{"compound": "NiSi", "space_group": "Pmmn, no. 59", "system": "(010) facet, 8.1-Å-thick slab", "method": "vdW-DF2", "average DOS within approximately ±0.2 eV of the Fermi level [states/eV per atom]": 0.322}
{"compound": "Al3V3C4O4", "space_group": "Pm", "method": "PET-OMat-S (machine-learned potential)", "shear modulus (VRH average) [GPa]": 35.55, "E_VRH [GPa]": 94.00}
{"compound": "RhPt", "space_group": "P4/mmm, no. 123", "system": "(110) facet, 3.8-Å-thick slab", "method": "DFT-PBE", "calculated band-gap energy [eV]": 0.00}
{"compound": "Ga4Al2As5Sb", "space_group": "P3m1, no. 156", "system": "Ge replacing As (site 2 of 5), substitution level 1/15", "method": "WC", "remark": "doubtful: it includes the strain energy of another functional's geometry", "energy of substitution [eV]": 1.25}
{"compound": "Mo2CoS4", "space_group": "C2/m, no. 12", "system": "(100) facet, 11.3-Å-thick slab", "method": "DFT-PBE", "average DOS within approximately ±0.2 eV of the Fermi level [states/eV per atom]": 0.614}
{"compound": "ZrNiAl", "space_group": "P-62m, no. 189", "system": "(10-10) facet, 17.7-Å-thick slab", "method": "DFT-PBEsol", "average DOS within approximately ±0.2 eV of the Fermi level [states/eV per atom]": 0.631}
{"compound": "ordered Mo0.5W0.5O3", "space_group": "P4mm, no. 99", "system": "neutral O vacancy (next to 1 W), 32-site supercell", "method": "DFT-PBEsol", "remark": "doubtful: the moment doesn't fit the electron count, so bands are partly filled on this k-mesh", "net spin magnetic moment per cell [μB]": 0.550, "max. atomic spin moment ms [μB]": 0.128}
{"compound": "α-LiAlO2", "space_group": "R-3m", "system": "(11-20) surface, 5.6 Å film", "method": "DFT-PBE", "remark": "doubtful: it includes the strain energy of another functional's geometry", "γ_surf [J/m^2]": 1.92}